Calculated properties

compound  space group  system  method  remark  result
zinc-blende ZnS  -  Zr-on-Zn substitution  DD-RSH-CAM  -  full width at half maximum of the emission band at 300 K for hole capture at charge +1 0.37 eV
polar orthorhombic (Pca21) HfO2 with Y on 6.25% of the cation sites and compensating vacancies on 1.56% of the O sites, with the dopants filling adjacent cation planes in turn, normal to the polar phase's c axis  -  stress-free, Hf30Y2O63 cell, lowest unconstrained path found for polarization reversal in 32 formula units  r²SCAN+rVV10  not checked against measurements  polarization reversal barrier 56.6 meV per formula unit
amorphous oxide with a metal composition of In:Ga:Zn = 1:1:2  -  nearest metal to an H on metal at an O vacancy holding one H (charge +1)  LAK on r²SCAN geometries  such values missed their lab check; a learned potential made the glass; some sites include a lasting rearrangement of the glass  max abs(C_Q) of ⁷¹Ga for 9 sites with Ga as that atom 18.1 MHz; std. dev. (1σ) of abs(C_Q) for ⁷¹Ga over 9 sites where the atom is Ga 3.8 MHz
Q³ α-cristobalite SiO$_2$(101) surface (4.9 SiOH nm⁻²)  -  band of the O-H stretch of hydrogen-bonded OH bonded to Si (one mode per cell) at the reacting site before the step O-MoCl4* + H2O → O-MoCl3(OH)* + HCl (earlier: MoCl5 binds at O-H and loses Cl as HCl), 1.6 nm² supercell  r²SCAN+rVV10  such values missed their lab check in r2SCAN+rVV10; rough for a hydrogen-bonded group  Morse-estimated fundamental ν$_{01}$ 3419 cm⁻¹
amorphous In-Ga-Zn oxide (In:Ga:Zn = 3:1:2)  -  O atom (bonded to 2 In and 2 Zn; 3.40 Å from the defect) at interstitial H (charge +1; as a hydroxyl; nearest metals Zn at 2.4 Å, Zn at 2.5 Å, Zn at 2.7 Å, Zn at 2.8 Å and Ga at 3.1 Å)  HSE06 on r²SCAN geometries  such values missed their lab check; a learned potential made the glass  ¹⁷O QCC (C_Q) 1.54 MHz
CoSi2  Fm-3m  B trapped at a vacancy of Si, B next to 4 Co and 3 Si  r²SCAN  rough, from a coarse k-mesh  V$_{rel}$ -6.0 Å3
zircon-type HfSiO$_4$  -  La-on-Hf substitution adjacent to a N-on-O substitution, ground-state configuration in each charge state  HSE06  the pair may not be bound; the supercell may bias an open shell's anisotropy; not checked against measurements  ΔE^f (q = -1, E$_F$ = E$_v$, hydrostatic, ΔV/V$_0$ = -1.5%) 441 meV; ΔE^f (q = -1, E$_F$ = E$_v$, hydrostatic, ΔV/V$_0$ = +1.5%) -433 meV; formation energy at -2% (001) biaxial strain relative to the unstrained crystal, charge state -1, Fermi level at the valence band maximum 836 meV; formation energy at +2% (001) biaxial strain relative to the unstrained crystal, charge state -1, Fermi level at the valence band maximum -747 meV; change in defect formation energy at -1% strain under uniaxial stress along [100] for charge state -1, most favorable orientation, Fermi level at the VBM 176 meV; change in defect formation energy at +1% strain under uniaxial stress along [100] for charge state -1, most favorable orientation, Fermi level at the VBM -201 meV
amorphous indium-zinc oxide (1:5 In:Zn)  -  O atom (bonded to 1 In and 3 Zn; 3.14 Å from the defect) at an O vacancy holding two H (charge 0; as two H on metals; the missing O was bonded to 4 Zn; nearest metals Zn at 1.9 Å, Zn at 1.9 Å, Zn at 2.3 Å, Zn at 2.4 Å and Zn at 3.1 Å)  r²SCAN  such values missed their lab check; a learned potential made the glass  ¹⁷O QCC (C_Q) 2.11 MHz; EFG tensor asymmetry 0.81
α-Al$_2$O$_3$  R$\bar{3}$c, No. 167  Ca-on-Al substitution, q = -1  HSE06 (partly with r²SCAN force constants) + T-matrix  not checked against measurements; the defect's scattering is probably a little low; a charged defect's resonance can depend on the cell's size  first (lowest) phonon-scattering resonance frequency, from phase shifts, whether sharp or broad 5.3 THz
Mn substituting for Cu at the coincidence interface of Al-terminated θ-CuAl2(001) with N-terminated WC-type TaN(0001)  -  one solute atom per 1.08 nm², matched at 3:15 surface cells, rotated by 15°, TaN strained by 0.1% and -3.7%  PBEsol  not checked against measurements; an idealized interface, with no sites tried inside the TaN  segregation energy at the most stable site, relative to a substitutional site in bulk CuAl$_2$ (negative = favorable segregation) -0.20 eV
CH$_3$CH$_2$OH on Ru(0001) with 1.3 hfac nm⁻² preadsorbed  -  1.59 nm² cell, hfac: hexafluoroacetylacetonate  rev-vdW-DF2  this method missed its lab check on clean surfaces; the clean surface's cell may differ in width  adsorption energy difference from the bare surface (positive if weaker) -0.51 eV
manganese cluster (n = 2) on a monolayer MoSe$_2$ support  -  unreacted on the surface  HSE06+D3(BJ)//r²SCAN+rVV10  the same calculation in r2SCAN+rVV10 missed its lab check; rests on an intact structure that is metastable against reacting with the surface  total energy difference, heaped or upright configuration minus flat-lying configuration 1.11 eV
RuSi deposition on (110)-oriented, Ru/Si-terminated CsCl-type RuSi by thermal ALD with RuH$_2$(PF$_3$)$_4$, SiH$_4$ and H$_2$ dosed in that order  -  doses: 10 Pa for 2 s then 100 Pa for 10 s then 100 Pa for 10 s, with 5 s purges  a mean-field microkinetic model on rev-vdW-DF2 (worse than guessing on published processes)  this model missed its lab check; growth from the precursor alone may be false; self-limited growth, off the film's composition; the precursor alone deposits more if its residues can form a compound; growth that counts as self-limited may still rise with the dose  net areal density of Ru atoms added per cycle at 300 °C 1.5 atoms/nm²; net areal density of Si atoms added per cycle at 300 °C 2.2 atoms/nm²
W on Zn's site with added H near the interface of amorphous Al2O3 on amorphous InGaZn4O7  -  2.7 Å into the amorphous InGaZn4O7 from interface 1  HSE06  one site in one model; includes a wider rearrangement of the stack; an unsure charge correction; not checked against measurements  passivation energy with respect to molecular H$_2$ for E$_F$ at midgap of amorphous InGaZn$_4$O$_7$ (exothermic < 0) -1.56 eV
Ge(100)-(2×1), with one H on each dimer atom, after adsorbing 0.8 HF per nm²  -  1.28 nm² cell  rev-vdW-DF2//r²SCAN+rVV10  a rebuilt layer, which a real surface needn't reach; r2SCAN+rVV10 missed its lab check on level shifts  ΔE$_{vac}$ vs. the unmodified surface (referenced to the potential deep in the slab) 0.27 eV
C on O's site with added H near the interface of amorphous Al2O3 on amorphous InGaZnO4  -  1.2 Å into the amorphous InGaZnO4 from interface 1  HISS  one site in one model; its depth differs with its charge; not checked against measurements  E$_b$(H) at constant q = -1 (vs. free H atom, E$_b$ > 0 means bound) 3.20 eV
MgF$_2$(110) surface  -  reaction Mg(SCH3)* + F* → Mg vacancy + MgF(SCH3)(g) at a top Mg atom (originally bonded to 5 F), surface unit cell of 1.58 nm²  RPBE//r²SCAN+rVV10  not checked against measurements  desorption energy of the volatile etch product 3.47 eV
glassy Ga$_2$O$_3$  -  O atom (bonded to 3 Ga; 3.33 Å from the defect) at interstitial H (charge -1; as a hydroxyl; nearest metals Ga at 2.5 Å, Ga at 2.6 Å, Ga at 2.9 Å, Ga at 3.2 Å and Ga at 3.2 Å)  r²SCAN  not checked against measurements; a learned potential made the glass; it may ionize in a larger cell; metals trap two of the electrons; without the cell's charged background, about 0.2 eV higher per unit of positive charge; with the core hole its sign may differ  initial-state O 1s core-level shift (CLS) from the mean O binding energy in the defect-free film -0.60 eV; initial-state chemical shift of the O 1s XPS binding energy from the same atom's defect-free value -0.15 eV
atomic Si adsorbed on Co/Si-terminated CoSi(100) precovered with 6.8 N per nm²  -  1.17 nm² cell  rev-vdW-DF2  the surface itself rearranges; the layer rearranges into a lower form than its reference; the layer has a lower arrangement that the search missed; may include a further rebuilding of the surface  d$_{min}$(Si–Co), adsorbate Si to surface Co 2.21 Å; shortest Si-Si bond length at the adsorbate/surface interface 2.43 Å
clean AlAs(110)  -  band of the rock of CH3 bonded to C (mixed with the C-C stretch of CH3 bonded to C; the 3rd highest in wavenumber of 3 such; 3 modes per cell) at the reacting site after the step AsH2C(CH3)3(g) → AsHC(CH3)3* + H* (at two bonded surface atoms (bare Al and bare As)), 1.4 nm² cell  rev-vdW-DF2  not checked against measurements; the product may have lower forms  IR intensity per cell from the dynamic dipole normal to the surface 0.2 km/mol
a shorted capacitor of polar (Pca21) HfO2 (001) between Ti-ended TiN(111) electrodes  -  8 cation planes thick, rock-salt TiN strained to fit the film, abrupt single-domain model, polarization counted from cubic fluorite, with 1/2 O removed for each outermost cation at its top interface, polarized toward the top interface  TASK on r²SCAN+rVV10 geometries  the same calculation in HSE06 missed its lab check; electrons in the film probably pin an interface's barrier  electron barrier Φ$_e$ at the interface with negative bound polarization charge 1.36 eV; Schottky barrier for electrons Φ$_{Bn}$ (P toward the contact) 0.39 eV; hole Schottky barrier height with polarization pointing away from the interface 4.44 eV; hole injection barrier at the electrode to which the polarization points 5.41 eV
Ta impurity in the (111) Σ7 twist grain boundary of FCC Cu  -  solute on the most highly compressed Cu site, 1.16 nm² of boundary per solute atom  r²SCAN  this method missed its lab check  solute binding energy relative to a substitutional site in bulk Cu, negative if bound -0.17 eV
SrO  Fm$\bar{3}$m, No. 225  cleavage on the (210) plane  r²SCAN  this method missed its lab check; may depend on the slab's thickness; leaves out plastic flow and lattice trapping  mode I critical stress intensity factor from the Griffith criterion, minimized over crack-front directions 0.52 MPa m^0.5; highest mode-I Griffith critical stress intensity K$_G$ among all crack-front directions 0.53 MPa m^0.5
CoTi  Pm$\bar{3}$m, No. 221  C trapped at a vacancy of Co, C with 2 Co and 4 Ti neighbors  RPBE on rescaled r²SCAN geometries  not checked against measurements; run without spin, though r2SCAN and PBEsol would make the crystal ferromagnetic; a site further from the vacancy may bind it more  ZPE-uncorrected E$_{bind}$(C_i–vacancy) with attraction taken as positive -0.11 eV; zero-point-corrected vacancy binding energy E$_{bind}$ of interstitial C (ZPE from r2SCAN, positive when binding is favorable) -0.11 eV